Simulation summary

LuCdSn2 (P4/nmm) was studied in PET-OMAD-S (machine-learned potential), where its polycrystalline shear modulus in the Voigt-Reuss-Hill approximation equals 26.18 GPa, its polycrystalline Young's modulus (Hill) equals 69.39 GPa, its stiffness matrix element C11 equals 94.33 GPa, its stiffness matrix element C12 equals 65.53 GPa, its stiffness matrix element C13 equals 46.67 GPa and its stiffness matrix element C33 equals 91.61 GPa.